compound, symmetry, case, theory, remark, result
Cu substituting for Si at the coincidence interface of Si-terminated CoSi2(111) with bcc Ta(110), -, "one solute atom per 1.22 nm², matched at 5:8 surface cells, rotated by 24.7°, Ta strained by 0.5% and -1.5%", RPBE, "not checked against measurements; an idealized interface, with no sites tried inside the Ta", "E_seg,min (from a substitutional site in bulk CoSi2, negative if bound) -0.70 eV"
near-interface Si dangling bond with three Si back-bonds at HfO2/Si(001), -, "0.6 Å into the Si from interface 1, the upper (001) face of Si against HfO2, total charge 0, reaction: Si-H + H2O → Si-OH + H2", HISS, one path at one site in one model; an end point may not be fully relaxed; not checked against measurements, "ΔE‡ (forward) 2.08 eV; barrier height for the reverse reaction 1.84 eV; reaction energy, ΔE 0.25 eV"
uncoated beta-Ga2O3(010), -, "ordered monolayer of the sulfonic acid C18H38O3S (R-SO3H → RSO3* + H*, R = octadecyl, H* on a surface anion), 1.46 molecules per nm², 1 per cell", optB88-vdW on rev-vdW-DF2 geometries, "not checked against measurements; the uncoated surface has a lower, rebuilt form", grafting energy per molecule from the vapour onto the ungrafted surface (favourable when negative) -5.38 eV
the reactant complex of the gas-phase protolysis TaBr5 + H2O2 → Ta(OOH)Br4 + HBr, -, singlet, PW6B95-D3(BJ)//ωB97X-D3(BJ), not checked against measurements, enthalpy change from the free reactants at 298 K -63.7 kJ mol⁻¹
amorphous SiO2 with 2.1 OSiMe3 and 2.1 OH per nm², -, "O atom (bonded to C and Si of the surface) of reacted atomic O (turned into CH3O (with CH3 from the slab, on Si)), coverage 0.69 per nm²", r²SCAN on r²SCAN+rVV10 geometries, "one small patch, and a learned potential made the glass; the surface is metastable, as it has a lower form; other products may be lower", Bader charge on O in the ground state -1.39 e; atoms-in-molecules (AIM) charge on O with the core vacancy present and its charge counted -0.78 e; Bader electrons gained by the adsorbate upon core-hole creation (overestimates the charge transfer) 0.39
"In-Ga-Zn oxide (amorphous, 4:2:3 metal atomic ratio)", -, "Zn atom (bonded to 4 O; 3.10 Å from the defect) at an O vacancy with one H 3.7 Å away (charge -1; as H on metal; the missing O was bonded to 1 In, 1 Ga and 2 Zn; the metals nearest to the vacant site are Zn at 1.6 Å, In at 2.0 Å, In at 2.2 Å, Zn at 2.3 Å and Ga at 3.0 Å)", r2SCAN, "such values missed their lab check; a learned potential made the glass; it may ionize in a larger cell; metals trap two of the electrons, and in HSE06 such forms are almost never as stable as charge +1", C_Q (e²qQ/h) of ⁶⁷Zn 15.5 MHz; asymmetry parameter η of the electric field gradient tensor 0.07
an As dangling bond (backed by three Ga) with added F near the interface of HfO2 on GaAs(110), -, "0.9 Å into the GaAs from interface 1, the upper (110) face of GaAs against HfO2", HSE06, one site in one model; shallow levels aren't counted; a lower structure may be missing; the passivant doesn't stay bonded at the defect; the defect moves or rebonds away from this site, charge state stable throughout the band gap of GaAs -2 e
cation-deficient rocksalt ZnO with 8.33% Y and 4.17% compensating vacancies on the cation sublattice, -, "stress-free, one quasi-random Zn42Y4O48 cell", r²SCAN+rVV10, -, Bader charge of Zn (average) 1.33 e; Bader charge of Y (average) 2.19 e; Bader charge of O (average) -1.34 e
the reaction PtO(CH2CHCH2)* → Pt(CH2CHCH2)* + O* on Pt(111), -, -, harmonic transition-state theory on RPBE//rev-vdW-DF2, -, "log10 k_fwd (s⁻¹) at 200 °C 12.4; log10 k_fwd (s⁻¹) at 300 °C 12.5; log10 k_fwd (s⁻¹) at 400 °C 12.5; lg(k_rev/s⁻¹) at 300 °C, site-normalised, unit coverages 8.4"
monoclinic HfO2, P21/c, "Sc on Hf's site next to W on Hf's site, charge +2, spin 1/2, about C1 symmetry, nucleus: Hf with 7 O at 2.04 to 2.25 Å, 2.25 Å from the atom with the most spin", HSE06, the isotropic part lacks core polarization, ¹⁷⁷Hf HFC principal value A_ii (lowest in magnitude) -12.2 MHz; ¹⁷⁷Hf HFC principal value A_ii (second largest in magnitude) -13.0 MHz; hafnium-177 hyperfine interaction tensor eigenvalue farthest from zero -14.4 MHz
hexagonal GaN, -, "iron-nitrogen pair (Fe(Ga)–N(i)), net spin 4 μB at charge +2 and 3 μB at charge +1", r2SCAN, the spin is unsure; may be a broken-symmetry spin state; one charge would lose its carrier to a band; this method missed its lab check, transition level ε(2+/+) measured from the VBM -0.24 eV; transition level ε(2+/+) measured down from the CBM 2.61 eV
luzonite Ga3AlAs4, P-43m, "Br on As's site, an ordered alloy", HSE06, a further charge may be stable, "maximum stable charge state, q_max 2 e; lowest stable charge state q 0.00 e"